Computed values

Q: What does transition-state theory on rev-vdW-DF2//r2SCAN+rVV10 give for the reaction Ga(CH3)3(g) → Ga(CH3)2* + CH3* (dissociative adsorption; Ga(CH3)2 goes to the As atom and CH3 to the In atom) at a threefold atom at the trench's edge and the dimer atom that it bears (bare In and bare As) on clean InAs(001)-β2(2×4) (2.96 nm² slab cell) (remark: r2SCAN+rVV10 missed its lab check on barriers)?
A: The log10 of the rate in s⁻¹ per unoccupied site for gas-phase reactant at 1 Torr crossing the barrier at 400 °C is 2.9, the log10 of the rate in s⁻¹ per unoccupied site for gas-phase reactant at 1 Torr crossing the barrier at 550 °C is 2.4 and the log10 of the rate in s⁻¹ per unoccupied site for gas-phase reactant at 1 Torr crossing the barrier at 700 °C is 2.0.

Task: estimate the transition-state theory on rev-vdW-DF2//r2SCAN+rVV10 result for the ligand transfer F* + BCl3 → Cl* + BFCl2, which hands Cl to the added Zr atom (originally bonded to 6 F) on β-ZrF4(100) carrying one extra ZrF4 formula unit (lateral cell area of 1.54 nm²) (remark: r2SCAN+rVV10 missed its lab check on barriers).
Answer: base-10 logarithm of the forward rate per unoccupied site in s⁻¹, from the gas at 1 Torr, 150 °C 2.2, base-10 logarithm of the forward rate per unoccupied site in s⁻¹, from the gas at 1 Torr, 250 °C 2.0 and base-10 logarithm of the forward rate per unoccupied site in s⁻¹, from the gas at 1 Torr, 350 °C 1.8

Q: What does transition-state theory on RPBE//r2SCAN+rVV10 give for the etch step (*Ge)SiH2Cl + HF(g) → *GeH + SiH2ClF(g) (HF breaking the last Si-Ge back bond) on Ge(111), with one H on each top Ge atom (1.25 nm² cell) (remark: r2SCAN+rVV10 missed its lab check on barriers)?
A: The log10 of the forward rate per vacant site (s⁻¹) from the gas at a reactant partial pressure of 1 Torr and 25 °C is -21.9, the log10 of the forward rate per vacant site (s⁻¹) from the gas at a reactant partial pressure of 1 Torr and 250 °C is -11.4 and the log10 of the forward rate per vacant site (s⁻¹) from the gas at a reactant partial pressure of 1 Torr and 600 °C is -5.7.

Q: What does transition-state theory on r2SCAN+rVV10 give for the etch step H2O2(g) → H2O (near the surface, with no covalent bond to it) + O (on the site's own Si and its neighbour Si), with the surface's Si-Si (the named bond) parted (the first reaction of H2O2 near the Si-Si chain bond of (*Si)(*SiH)2SiF) on Si(110):H (1 H per top Si) (periodic slab with a lateral area of 1.25 nm²) (remark: this method missed its lab check on barriers; another bond may react more easily)?
A: The log10 of the forward rate per vacant site (s⁻¹) from the gas at a reactant partial pressure of 1 Torr and 25 °C is -2.9, the log10 of the forward rate per vacant site (s⁻¹) from the gas at a reactant partial pressure of 1 Torr and 250 °C is -0.7, the log10 of the forward rate per vacant site (s⁻¹) from the gas at a reactant partial pressure of 1 Torr and 600 °C is 0.7, the base-10 logarithm of the first-order rate constant in s⁻¹ for reaction of the adsorbed reactant at 25 °C is 2.7, the base-10 logarithm of the first-order rate constant in s⁻¹ for reaction of the adsorbed reactant at 250 °C is 6.7 and the base-10 logarithm of the first-order rate constant in s⁻¹ for reaction of the adsorbed reactant at 600 °C is 8.8.

Q: What does transition-state theory on r2SCAN+rVV10 give for the reaction O-ZnMe* + H2O → O-Zn(OH)* + CH4 (co-reactant's ligand exchange; following O-H* + ZnMe2 → O-ZnMe* + CH4; the grafted Zn is bonded to two O of the surface) on amorphous InGaZnO4 with a surface OH density of 6.9 nm⁻² (periodic cell with a 1.16 nm² cross section) (remark: this method missed its lab check on barriers; a lower path may exist; one patch of a glass that a learned potential made; the barrier may be largely the molecule's release from another site)?
A: The log10 of the gas-surface reaction rate per available site (s⁻¹) at a reactant partial pressure of 1 Torr and 200 °C is -1.6, the log10 of the gas-surface reaction rate per available site (s⁻¹) at a reactant partial pressure of 1 Torr and 300 °C is -1.1, the log10 of the gas-surface reaction rate per available site (s⁻¹) at a reactant partial pressure of 1 Torr and 400 °C is -0.8, the log10 of the first-order rate constant in s⁻¹ for barrier crossing from the adsorbed state at 100 °C is -4.5, the log10 of the first-order rate constant in s⁻¹ for barrier crossing from the adsorbed state at 200 °C is -1.0 and the log10 of the first-order rate constant in s⁻¹ for barrier crossing from the adsorbed state at 300 °C is 1.3.

Task: estimate the transition-state theory on HSE06-D3(BJ)//r2SCAN+rVV10 result for the ligand transfer F* + HI → I* + HF, which hands I to a top Al atom (originally bonded to 2 O and 2 F) on fluorinated alpha-Al2O3(0001), 10.2 F/nm² (lateral cell area of 1.37 nm²) (remark: r2SCAN+rVV10 missed its lab check on barriers; a lower path may exist; the starting site has a lower form).
Answer: base-10 logarithm of the forward rate per unoccupied site in s⁻¹, from the gas at 1 Torr, 150 °C 1.6, base-10 logarithm of the forward rate per unoccupied site in s⁻¹, from the gas at 1 Torr, 250 °C 1.7, base-10 logarithm of the forward rate per unoccupied site in s⁻¹, from the gas at 1 Torr, 350 °C 1.9, log10 of the first-order rate constant in s⁻¹ for reaction of the adsorbed reactant at 150 °C 7.7, log10 of the first-order rate constant in s⁻¹ for reaction of the adsorbed reactant at 250 °C 8.6 and log10 of the first-order rate constant in s⁻¹ for reaction of the adsorbed reactant at 350 °C 9.2

Q: What does transition-state theory on r2SCAN+rVV10 give for the reaction N-H* + WF6 → N-WF5* + HF (first ligand exchange) on SiO2(101) (α-cristobalite, 4.9 NH2/nm²) (periodic cell with a 1.63 nm² cross section) (remark: this method missed its lab check on barriers; the products lie above the transition state; the surface is metastable, as it has a lower form)?
A: The log10 of the gas-surface reaction rate per available site (s⁻¹) at a reactant partial pressure of 1 Torr and 100 °C is 3.1, the log10 of the gas-surface reaction rate per available site (s⁻¹) at a reactant partial pressure of 1 Torr and 200 °C is 2.4, the log10 of the gas-surface reaction rate per available site (s⁻¹) at a reactant partial pressure of 1 Torr and 300 °C is 1.9, the log10 of the gas-surface reaction rate per available site (s⁻¹) at a reactant partial pressure of 1 Torr and 400 °C is 1.6, the log10 of the first-order rate constant in s⁻¹ for barrier crossing from the adsorbed state at 100 °C is 4.6 and the log10 of the first-order rate constant in s⁻¹ for barrier crossing from the adsorbed state at 200 °C is 6.2.

Q: What does transition-state theory on HSE06-D3(BJ)//r2SCAN+rVV10 give for the etch step F2(g) → F (on 1 O) + F (on 1 Ti) (F2 breaking its F-F bond) on bare (101) surface of anatase TiO2 (periodic slab with a lateral area of 1.16 nm²) (remark: not checked against measurements)?
A: The log10 of the forward rate per vacant site (s⁻¹) from the gas at a reactant partial pressure of 1 Torr and 25 °C is 2.2, the log10 of the forward rate per vacant site (s⁻¹) from the gas at a reactant partial pressure of 1 Torr and 250 °C is 2.5, the log10 of the forward rate per vacant site (s⁻¹) from the gas at a reactant partial pressure of 1 Torr and 600 °C is 2.8 and the base-10 logarithm of the first-order rate constant in s⁻¹ for reaction of the adsorbed reactant at 25 °C is 10.4.

Q: What does transition-state theory on ωB97M-V//r2SCAN+rVV10 give for the reaction TiCl4 → TiCl3* + Cl* (dissociative adsorption) on unpassivated monoclinic WO3(001) surface (1.08 nm² slab cell) (remark: r2SCAN+rVV10 missed its lab check on barriers)?
A: The log10 of the rate in s⁻¹ per unoccupied site for gas-phase reactant at 1 Torr crossing the barrier at 400 °C is 4.0, the log₁₀ of the first-order rate constant for reaction from the adsorbed state, in s⁻¹, at 100 °C is 6.2, the log₁₀ of the first-order rate constant for reaction from the adsorbed state, in s⁻¹, at 200 °C is 7.5, the log₁₀ of the first-order rate constant for reaction from the adsorbed state, in s⁻¹, at 300 °C is 8.4 and the log₁₀ of the first-order rate constant for reaction from the adsorbed state, in s⁻¹, at 400 °C is 9.0.

Task: estimate the transition-state theory on rev-vdW-DF2//r2SCAN+rVV10 result for the reaction Sb(CH3)3(g) → Sb(CH3)2* + CH3* (dissociative adsorption; Sb(CH3)2 goes to the As atom and CH3 to the Ga atom) at a threefold atom at the trench's edge and the dimer atom that it bears (bare Ga and bare As) on clean GaAs(001)-β2(2×4) (2.55 nm² cell) (remark: r2SCAN+rVV10 missed its lab check on barriers; a higher saddle may lie on the way; a lower path may exist).
Answer: log10 of the rate in s⁻¹ per unoccupied site for gas-phase reactant at 1 Torr crossing the barrier at 400 °C -5.3, log10 of the rate in s⁻¹ per unoccupied site for gas-phase reactant at 1 Torr crossing the barrier at 550 °C -4.2, log10 of the rate in s⁻¹ per unoccupied site for gas-phase reactant at 1 Torr crossing the barrier at 700 °C -3.5, log₁₀ of the first-order rate constant for reaction from the adsorbed state, in s⁻¹, at 400 °C 0.1, log₁₀ of the first-order rate constant for reaction from the adsorbed state, in s⁻¹, at 550 °C 2.3 and log₁₀ of the first-order rate constant for reaction from the adsorbed state, in s⁻¹, at 700 °C 3.8

Q: What does transition-state theory on RPBE//r2SCAN+rVV10 give for the ligand transfer F* + In(CH3)3 → CH3* + InF(CH3)2, which hands CH3 to a top Zr atom (originally bonded to 5 F and 3 O) on ZrO2(-111) (monoclinic, fluorinated surface, 18.0 F/nm²) (lateral cell area of 1.33 nm²) (remark: r2SCAN+rVV10 missed its lab check on barriers; a lower path may exist; the products lie above the transition state; the starting site has a lower form; the surface is metastable, as it has a lower form)?
A: The base-10 logarithm of the forward rate per unoccupied site in s⁻¹, from the gas at 1 Torr, 150 °C is -13.8, the base-10 logarithm of the forward rate per unoccupied site in s⁻¹, from the gas at 1 Torr, 250 °C is -11.3 and the base-10 logarithm of the forward rate per unoccupied site in s⁻¹, from the gas at 1 Torr, 350 °C is -9.6.

Task: estimate the transition-state theory on RPBE//r2SCAN+rVV10 result for the reaction NH3(g) + C2H5* → NH2* + C2H6(g) (exchange with a surface group; the molecule's H atom bonds to the surface group's C atom, and the rest of the molecule stays on the surface) at a surface Al atom on otherwise clean AlN(11-20) (a neighbouring N bears H, 1.07 nm² cell) (remark: not checked against measurements).
Answer: log10 of the gas-surface reaction rate per available site (s⁻¹) at a reactant partial pressure of 1 Torr and 1100 °C 2.2, log10 of the gas-surface reaction rate per available site (s⁻¹) at a reactant partial pressure of 1 Torr and 1350 °C 2.4, log10 of the gas-surface reaction rate per available site (s⁻¹) at a reactant partial pressure of 1 Torr and 1600 °C 2.5, log10 of the first-order rate constant in s⁻¹ for barrier crossing from the adsorbed state at 1100 °C 8.9, log10 of the first-order rate constant in s⁻¹ for barrier crossing from the adsorbed state at 1350 °C 9.6 and log10 of the first-order rate constant in s⁻¹ for barrier crossing from the adsorbed state at 1600 °C 10.1

Q: What does transition-state theory on r2SCAN+rVV10 give for the etch step CH3Cl(g) → CH3 (on 1 S) + Cl (on 1 Zn) (CH3Cl breaking its C-Cl bond) on zinc-blende-structure ZnS(110), clean (lateral cell area of 1.22 nm²) (remark: not checked against measurements)?
A: The base-10 logarithm of the forward rate per unoccupied site in s⁻¹, from the gas at 1 Torr, 25 °C is -5.5, the base-10 logarithm of the forward rate per unoccupied site in s⁻¹, from the gas at 1 Torr, 250 °C is -2.4, the base-10 logarithm of the forward rate per unoccupied site in s⁻¹, from the gas at 1 Torr, 600 °C is -0.5, the log10 of the first-order rate constant in s⁻¹ for reaction of the adsorbed reactant at 25 °C is -4.2, the log10 of the first-order rate constant in s⁻¹ for reaction of the adsorbed reactant at 250 °C is 2.7 and the log10 of the first-order rate constant in s⁻¹ for reaction of the adsorbed reactant at 600 °C is 6.5.

Q: What does transition-state theory on RPBE//r2SCAN+rVV10 give for the reaction H2O → OH* + H* (dissociative adsorption) on uncovered Au(111) surface (1.16 nm² slab cell) (remark: r2SCAN+rVV10 missed its lab check on barriers)?
A: The log10 of the rate in s⁻¹ per unoccupied site for gas-phase reactant at 1 Torr crossing the barrier at 100 °C is -26.6, the log10 of the rate in s⁻¹ per unoccupied site for gas-phase reactant at 1 Torr crossing the barrier at 200 °C is -20.5, the log10 of the rate in s⁻¹ per unoccupied site for gas-phase reactant at 1 Torr crossing the barrier at 300 °C is -16.5 and the log10 of the rate in s⁻¹ per unoccupied site for gas-phase reactant at 1 Torr crossing the barrier at 400 °C is -13.6.

Q: What does transition-state theory on RPBE//r2SCAN+rVV10 give for the ligand transfer F* + SiCl4 → Cl* + SiFCl3, which hands Cl to a top Sc atom (originally bonded to 5 F) on ScF3(100), fivefold site (lateral cell area of 1.62 nm²) (remark: r2SCAN+rVV10 missed its lab check on barriers; this method's largest rise lies between other states)?
A: The base-10 logarithm of the forward rate per unoccupied site in s⁻¹, from the gas at 1 Torr, 150 °C is -9.5, the base-10 logarithm of the forward rate per unoccupied site in s⁻¹, from the gas at 1 Torr, 250 °C is -7.6 and the base-10 logarithm of the forward rate per unoccupied site in s⁻¹, from the gas at 1 Torr, 350 °C is -6.3.

Task: estimate the transition-state theory on RPBE//r2SCAN+rVV10 result for the etch step *HfF + HF(g) → *HfF-F + H (on 1 O), where F is shared with Hf (HF splitting its H-F bond; once the site has reacted with 1 HF) on clean a-HfO2 (lateral cell area of 1.19 nm²) (remark: not checked against measurements; one patch of a glass that a learned potential made).
Answer: base-10 logarithm of the forward rate per unoccupied site in s⁻¹, from the gas at 1 Torr, 25 °C -4.5, base-10 logarithm of the forward rate per unoccupied site in s⁻¹, from the gas at 1 Torr, 250 °C -1.5, base-10 logarithm of the forward rate per unoccupied site in s⁻¹, from the gas at 1 Torr, 600 °C 0.1 and log10 of the first-order rate constant in s⁻¹ for reaction of the adsorbed reactant at 25 °C 3.1